Calculated properties

Ti2Al4C5 (R-3m)
functional: r2SCAN
density: 3.64 g/cm³
energy above competing phases: 74 meV/atom
cohesive energy: 6.04 eV/atom
states at Fermi level: 0.18 per eV per atom

metallic rhodium (P-31m)
functional: r2SCAN
density: 11.55 g/cm³
cohesive energy: 5.20 eV/atom
states at Fermi level: 1.319 per eV per atom
measured: Rh (Fm-3m): cohesive energy 5.76 eV per atom (sublimation enthalpy); Rh (fcc, Fm-3m): density 12.39 g/cm³ (293 K)

LuUO4 (R-3m)
functional: r2SCAN
density: 10.59 g/cm³
cohesive energy: 7.26 eV/atom

potassium aluminum double tungstate (R-3m)
functional: r2SCAN
density: 4.14 g/cm³
cohesive energy: 6.07 eV/atom

YbAgGa2 (Pnma)
functional: r2SCAN
density: 9.11 g/cm³
energy above competing phases: -7 meV/atom
cohesive energy: 3.15 eV/atom
states at Fermi level: 0.64 per eV per atom

Cs3Mo2O8 (C2/c)
functional: r²SCAN+U
density: 4.14 g/cm³
energy above competing phases: 78 meV/atom

Mo3TeS5 (Cmc21)
functional: r²SCAN+rVV10
density: 5.45 g/cm³
energy above competing phases: 13 meV/atom
cohesive energy: 4.85 eV/atom

Zr2IrAu2In (Amm2)
functional: LDA
density: 13.52 g/cm³
energy above competing phases: 101 meV/atom
states at Fermi level: 0.55 per eV per atom

Ta3V10S25 (P-3m1)
functional: r2SCAN
density: 4.24 g/cm³
energy above competing phases: 8 meV/atom
cohesive energy: 4.92 eV/atom
states at Fermi level: 0.15 per eV per atom

ZrCd (Cmcm)
functional: PBEsol
density: 7.79 g/cm³
energy above competing phases: 68 meV/atom
states at Fermi level: 0.61 per eV per atom

CsCdAl2As3 (P42/mmc)
functional: r2SCAN
density: 4.59 g/cm³
cohesive energy: 3.06 eV/atom

CsNaCuTaTe2Se2 (Ama2)
functional: r²SCAN+rVV10
density: 4.84 g/cm³
energy above competing phases: 47 meV/atom
cohesive energy: 3.94 eV/atom

Ag2SnCl6 (R-3)
functional: r²SCAN+rVV10
density: 4.22 g/cm³
energy above competing phases: -38 meV/atom
cohesive energy: 2.96 eV/atom

CaAl3 (Cmcm)
functional: r2SCAN
density: 2.28 g/cm³
cohesive energy: 3.46 eV/atom
states at Fermi level: 0.325 per eV per atom

Ba2ScS3 (C2/m)
functional: r²SCAN+rVV10
density: 4.39 g/cm³
energy above competing phases: 136 meV/atom
cohesive energy: 5.19 eV/atom
states at Fermi level: 0.37 per eV per atom

BaPtSe2 (Cmcm)
functional: r²SCAN+rVV10
density: 7.25 g/cm³
energy above competing phases: 95 meV/atom
cohesive energy: 4.73 eV/atom
states at Fermi level: 0.09 per eV per atom